First-principles data

non-crystalline InGaZnO4, O atom (bonded to 2 Ga and 1 Zn; 3.47 Å from the defect) at interstitial H (charge -1; as H on metal; nearest metals Zn at 1.7 Å, Ga at 1.7 Å, Ga at 3.1 Å, In at 3.4 Å and In at 3.4 Å)
functional: LAK on r2SCAN geometries
remark: such values missed their lab check; a learned potential made the glass; usually not the lowest form at this charge; includes a lasting rearrangement of the glass
NQCC C_Q for ¹⁷O: 4.41 MHz